Formula & System & Functional & Remark & Solute segregation energy, referenced to a substitutional site in bulk Cu (negative values favour segregation) [eV] \\
\hline
aluminum impurity at the CSL Σ3 (112)[11̄0] symmetric tilt boundary in face-centred cubic copper & solute replacing Cu at 2.0 Å from the GB plane, coverage of 1 atom per 0.63 nm² & r²SCAN & this method missed its lab check & 0.04 \\